Calculated properties

According to r2SCAN-D4/SMD//B3LYP-D4 with no outer waters and a literature proton hydration energy, ligand substitution in aqueous medium ([Sn(SO₄)(OH)₂(H₂O)₃] + H⁺ + HSO₄⁻ ⇄ [Sn(HSO₄)(SO₄)(OH)(H₂O)₃] + H₂O) (ligand, in any protonation state: sulfate) (remark: not checked against measurements, and ωB97M-V/SMD's mean absolute error on binding constants is 9.3 log units) has a log10 of the equilibrium constant at 25 °C of -3.1.

At the ωB97M-V/SMD//B3LYP-D4 with 12 explicit outer waters level, the addition of neutral C₃H₄O₄ to [ReO₃(OH)(H₂O)] yielding [ReO₃(C₃H₃O₄)(H₂O)₂] in aqueous medium (ligand, in any protonation state: malonate) (remark: not checked against measurements, and ωB97M-V/SMD's mean absolute error on binding constants is 2.5 log units; a species may have a lower form) shows a log10 of the equilibrium constant at 25 °C of -2.4 and a standard Gibbs energy of reaction at 25 °C of 13.6 kJ/mol.

According to LC-ωPBE-D3(BJ)/SMD//B3LYP-D4 with no outer waters, ligand substitution in aqueous medium ([WO(OH)₃(H₂O)₂] + C₆H₆O₂ ⇄ [WO(C₆H₄O₂)(OH)(H₂O)₂] + 2 H₂O) (ligand, in any protonation state: catecholate) (remark: not checked against measurements, and ωB97M-V/SMD's mean absolute error on binding constants is 9.3 log units) has a log10 of the equilibrium constant at 25 °C of 6.0.

According to ωB97M-V/SMD//B3LYP-D4 with 12 explicit outer waters plus a DLPNO-CCSD(T) correction found without them, the aqueous-phase ligand exchange between [WO₂(OH)₂(H₂O)₂] and C₂H₄O₂ yielding [WO₂(C₂H₃O₂)(OH)(H₂O)₂] + H₂O (ligand, in any protonation state: acetate) (remark: not checked against measurements, and ωB97M-V/SMD's mean absolute error on binding constants is 2.5 log units) has a log10 of the equilibrium constant at 25 °C of 1.8.

According to ωB97M-V/SMD//B3LYP-D4 with no outer waters, the aqueous equilibrium [Ta(C5H7O2)(OH)4] + C5H8O2 ⇌ [TaO(C5H7O2)2(OH)] + 2 H2O (ligand, in any protonation state: acetylacetonate) (remark: not checked against measurements, and ωB97M-V/SMD's mean absolute error on binding constants is 9.3 log units) has a log10 of the equilibrium constant at 25 °C of 1.3 and a standard Gibbs energy of reaction at 25 °C of -7.2 kJ/mol.

According to r2SCAN-D4/SMD//B3LYP-D4 with 12 explicit outer waters, ligand substitution in aqueous medium ([Zr(OH)₄(H₂O)₂] + C₆H₁₅NO₃ ⇄ [Zr(C₆H₁₂NO₃)(OH)(H₂O)] + 4 H₂O) (ligand, in any protonation state: triethanolamine) (remark: not checked against measurements, and ωB97M-V/SMD's mean absolute error on binding constants is 2.5 log units) has a log10 of the equilibrium constant at 25 °C of 4.7.

According to r2SCAN-D4/SMD//B3LYP-D4 with no outer waters, [WO₄]²⁻ + C₄H₆O₅ ⇌ [WO₂(C₄H₃O₅)(OH)]²⁻ + H₂O in water (ligand, in any protonation state: L-malate) (remark: not checked against measurements, and ωB97M-V/SMD's mean absolute error on binding constants is 9.3 log units) has a log10 of the equilibrium constant at 25 °C of 15.1.

According to LC-ωPBE-D3(BJ)/SMD//B3LYP-D4 with no outer waters, the aqueous equilibrium [TiO(OH)4]²⁻ + C9H7NO ⇌ [TiO(C9H6NO)(OH)3]²⁻ + H2O (ligand, in any protonation state: 8-hydroxyquinolinate) (remark: not checked against measurements, and ωB97M-V/SMD's mean absolute error on binding constants is 9.3 log units) has a log10 of the equilibrium constant at 25 °C of 4.5.

According to ωB97M-V/SMD//B3LYP-D4 with no outer waters, the aqueous equilibrium [TiO(H2O)5]²⁺ + C2H6O2 ⇌ [TiO(C2H6O2)(H2O)3]²⁺ + 2 H2O (ligand, in any protonation state: ethylene glycol) (remark: not checked against measurements, and ωB97M-V/SMD's mean absolute error on binding constants is 9.3 log units) has a log10 of the equilibrium constant at 25 °C of 1.2 and a standard Gibbs energy of reaction at 25 °C of -6.6 kJ/mol.

At the r2SCAN-D4/SMD//B3LYP-D4 with 12 explicit outer waters level, [WO₄]2- + C₆H₆O₃ = [WO₃(C₆H₅O₃)(OH)]2- (aqueous) (ligand, in any protonation state: maltolate) (remark: not checked against measurements, and ωB97M-V/SMD's mean absolute error on binding constants is 2.5 log units) shows a log10 of the equilibrium constant at 25 °C of 2.4.

At the PBE0-D3(BJ)/SMD//B3LYP-D4 with no outer waters level, complex formation in water (C₂H₄O₃ + [Hf(OH)₆]²⁻ → [Hf(C₂H₂O₃)(OH)₄]²⁻ + 2 H₂O) (ligand, in any protonation state: glycolate) (remark: not checked against measurements, and ωB97M-V/SMD's mean absolute error on binding constants is 9.3 log units) shows a log10 of the equilibrium constant at 25 °C of 15.1.

According to PBE0-D3(BJ)/SMD//B3LYP-D4 with no outer waters, the aqueous-phase ligand exchange between [NbO(C₂H₄NO₂)(OH)₂(H₂O)] and C₂H₅NO₂ yielding [NbO(C₂H₄NO₂)(C₂H₅NO₂)(OH)₂] + H₂O (ligand, in any protonation state: glycinate) (remark: not checked against measurements, and ωB97M-V/SMD's mean absolute error on binding constants is 9.3 log units) has a log10 of the equilibrium constant at 25 °C of 1.5.

At the ωB97M-V/SMD//B3LYP-D4 with 12 explicit outer waters plus a DLPNO-CCSD(T) correction found without them level, the formation of [WO₂(C₄H₄O₅)(OH)]⁻ and H₂O from [WO₃(OH)]⁻ and C₄H₆O₅ in aqueous media (ligand, in any protonation state: L-malate) (remark: not checked against measurements, and ωB97M-V/SMD's mean absolute error on binding constants is 2.5 log units) shows a log10 of the equilibrium constant at 25 °C of 9.0.

At the ωB97M-V/SMD//B3LYP-D4 with 12 explicit outer waters plus a DLPNO-CCSD(T) correction found without them level, the aqueous equilibrium [WO3(OH)]⁻ + C2H5NO2 ⇌ [WO2(C2H4NO2)(OH)2]⁻ (ligand, in any protonation state: acetohydroxamate) (remark: not checked against measurements, and ωB97M-V/SMD's mean absolute error on binding constants is 2.5 log units) shows a log10 of the equilibrium constant at 25 °C of 4.9.

According to ωB97M-V/SMD//B3LYP-D4 with no outer waters, the aqueous-phase ligand exchange between [TeO(OH)₂(H₂O)] and C₂H₂O₄ yielding [Te(C₂HO₄)(OH)₃] + H₂O (ligand, in any protonation state: oxalate) (remark: not checked against measurements, and ωB97M-V/SMD's mean absolute error on binding constants is 9.3 log units) has a log10 of the equilibrium constant at 25 °C of 5.3 and a standard Gibbs energy of reaction at 25 °C of -30.1 kJ/mol.

According to DLPNO-CCSD(T)/CBS//B3LYP-D4 plus ωB97M-V/SMD solvation with no outer waters, the aqueous equilibrium [TaO(OH)3(H2O)2] + C7H6O3 ⇌ [Ta(C7H4O3)(OH)3(H2O)] + 2 H2O (ligand, in any protonation state: salicylate) (remark: not checked against measurements, and ωB97M-V/SMD's mean absolute error on binding constants is 9.3 log units) has a log10 of the equilibrium constant at 25 °C of 5.5.

According to PBE0-D3(BJ)/SMD//B3LYP-D4 with no outer waters, the aqueous equilibrium [NbO(O2)2(H2O)2]⁻ + H2O2 ⇌ [Nb(O2)3(H2O)2]⁻ + H2O (ligand, in any protonation state: peroxide) (remark: not checked against measurements, and ωB97M-V/SMD's mean absolute error on binding constants is 9.3 log units) has a log10 of the equilibrium constant at 25 °C of 2.7.

According to r2SCAN-D4/SMD//B3LYP-D4 with 12 explicit outer waters, ligand substitution in aqueous medium ([Zr(OH)₄(H₂O)₂] + C₅H₂F₆O₂ ⇄ [Zr(C₅HF₆O₂)(OH)₃(H₂O)] + 2 H₂O) (ligand, in any protonation state: hexafluoroacetylacetonate) (remark: not checked against measurements, and ωB97M-V/SMD's mean absolute error on binding constants is 2.5 log units) has a log10 of the equilibrium constant at 25 °C of 10.1.

At the PBE0-D3(BJ)/SMD//B3LYP-D4 with no outer waters level, the equilibrium [TaO(OH)₄(H₂O)]⁻ + C₂H₅NO₂ ⇌ [TaO(C₂H₄NO₂)(OH)₃]⁻ + 2 H₂O in aqueous solution (ligand, in any protonation state: acetohydroxamate) (remark: not checked against measurements, and ωB97M-V/SMD's mean absolute error on binding constants is 9.3 log units) shows a log10 of the equilibrium constant at 25 °C of 8.6.

According to LC-ωPBE-D3(BJ)/SMD//B3LYP-D4 with no outer waters, the aqueous equilibrium [MoO(OH)3(H2O)] + C5H8O2 ⇌ [MoO(C5H7O2)(OH)2(H2O)] + H2O (ligand, in any protonation state: acetylacetonate) (remark: not checked against measurements, and ωB97M-V/SMD's mean absolute error on binding constants is 9.3 log units) has a log10 of the equilibrium constant at 25 °C of 3.3.

According to r2SCAN-D4/SMD//B3LYP-D4 with 12 explicit outer waters, the equilibrium [TaO(OH)₄(H₂O)]⁻ + C₂H₆O₂ ⇌ [Ta(C₂H₄O₂)(OH)₄]⁻ + 2 H₂O in aqueous solution (ligand, in any protonation state: ethylene glycol) (remark: not checked against measurements, and ωB97M-V/SMD's mean absolute error on binding constants is 2.5 log units) has a log10 of the equilibrium constant at 25 °C of 5.9.

According to LC-ωPBE-D3(BJ)/SMD//B3LYP-D4 with no outer waters and a literature proton hydration energy, ligand substitution in aqueous medium ([Ru(OH)₄(H₂O)₂] + H⁺ + HSO₄⁻ ⇄ [RuO(SO₄)(H₂O)₄] + H₂O) (ligand, in any protonation state: sulfate) (remark: not checked against measurements, and ωB97M-V/SMD's mean absolute error on binding constants is 9.3 log units) has a log10 of the equilibrium constant at 25 °C of 9.2.

According to r2SCAN-D4/SMD//B3LYP-D4 with 12 explicit outer waters, the aqueous equilibrium [WO₃(OH)]⁻ + C₂H₄O₃ ⇌ [WO₂(C₂H₂O₃)(OH)(H₂O)]⁻ (ligand, in any protonation state: glycolate) (remark: not checked against measurements, and ωB97M-V/SMD's mean absolute error on binding constants is 2.5 log units) has a log10 of the equilibrium constant at 25 °C of 7.3.

According to LC-ωPBE-D3(BJ)/SMD//B3LYP-D4 with no outer waters, the aqueous equilibrium [SiO(OH)3]⁻ + C6H6O ⇌ [SiO(C6H5O)(OH)2]⁻ + H2O (ligand, in any protonation state: phenolate) (remark: not checked against measurements, and ωB97M-V/SMD's mean absolute error on binding constants is 9.3 log units) has a log10 of the equilibrium constant at 25 °C of -2.6.

According to PBE0-D3(BJ)/SMD//B3LYP-D4 with no outer waters, the aqueous-phase ligand exchange between [WO(C₆H₄O₂)(C₆H₅O₂)(OH)] and C₆H₆O₂ yielding [WO(C₆H₄O₂)(C₆H₅O₂)₂] + H₂O (ligand, in any protonation state: catecholate) (remark: not checked against measurements, and ωB97M-V/SMD's mean absolute error on binding constants is 9.3 log units) has a log10 of the equilibrium constant at 25 °C of -1.0.

At the ωB97M-V/SMD//B3LYP-D4 with 12 explicit outer waters level, ligand substitution in aqueous medium ([RuO(OH)₄] + C₆H₈O₇ ⇄ [RuO₂(C₆H₆O₇)(H₂O)] + 2 H₂O) (ligand, in any protonation state: citrate) (remark: not checked against measurements, and ωB97M-V/SMD's mean absolute error on binding constants is 2.5 log units; a structure keeps a stray imaginary mode) shows a log10 of the equilibrium constant at 25 °C of 6.4 and a standard Gibbs energy of reaction at 25 °C of -36.4 kJ/mol.

At the DLPNO-CCSD(T)/CBS//B3LYP-D4 plus ωB97M-V/SMD solvation with no outer waters level, the aqueous equilibrium [TiO(OH)4]²⁻ + C6H5NO2 ⇌ [TiO(C6H4NO2)(OH)3]²⁻ + H2O (ligand, in any protonation state: picolinate) (remark: not checked against measurements, and ωB97M-V/SMD's mean absolute error on binding constants is 9.3 log units) shows a log10 of the equilibrium constant at 25 °C of 9.8.

At the DLPNO-CCSD(T)/CBS//B3LYP-D4 plus ωB97M-V/SMD solvation with no outer waters level, the aqueous equilibrium [WO₃(OH)]⁻ + C₂H₆O₂ ⇌ [WO₂(C₂H₄O₂)(OH)(H₂O)]⁻ (ligand, in any protonation state: ethylene glycol) (remark: not checked against measurements, and ωB97M-V/SMD's mean absolute error on binding constants is 9.3 log units) shows a log10 of the equilibrium constant at 25 °C of -2.2.

At the PBE0-D3(BJ)/SMD//B3LYP-D4 with no outer waters level, ligand substitution in aqueous medium ([Ru(OH)₄(H₂O)₂] + C₂H₈O₇P₂ ⇄ [Ru(C₂H₅O₇P₂)(OH)(H₂O)₂] + 3 H₂O) (ligand, in any protonation state: 1-hydroxyethane-1,1-diphosphonate) (remark: not checked against measurements, and ωB97M-V/SMD's mean absolute error on binding constants is 9.3 log units) shows a log10 of the equilibrium constant at 25 °C of 18.6.

According to LC-ωPBE-D3(BJ)/SMD//B3LYP-D4 with no outer waters, the aqueous equilibrium [TeO(OH)2(H2O)] + C6H8O7 ⇌ [Te(C6H6O7)(OH)2(H2O)] + H2O (ligand, in any protonation state: citrate) (remark: not checked against measurements, and ωB97M-V/SMD's mean absolute error on binding constants is 9.3 log units) has a log10 of the equilibrium constant at 25 °C of 5.7.

According to PBE0-D3(BJ)/SMD//B3LYP-D4 with no outer waters, the aqueous-phase ligand exchange between [Zr(OH)₄(H₂O)₂] and C₇H₆O₂ yielding [Zr(C₇H₅O₂)(OH)₃(H₂O)₂] + H₂O (ligand, in any protonation state: benzoate) (remark: not checked against measurements, and ωB97M-V/SMD's mean absolute error on binding constants is 9.3 log units) has a log10 of the equilibrium constant at 25 °C of 6.4.

According to LC-ωPBE-D3(BJ)/SMD//B3LYP-D4 with no outer waters, the aqueous-phase ligand exchange between [MoO(OH)₃(H₂O)] and C₂H₅NO₂ yielding [MoO(C₂H₄NO₂)(OH)₂(H₂O)] + H₂O (ligand, in any protonation state: glycinate) (remark: not checked against measurements, and ωB97M-V/SMD's mean absolute error on binding constants is 9.3 log units) has a log10 of the equilibrium constant at 25 °C of 3.8.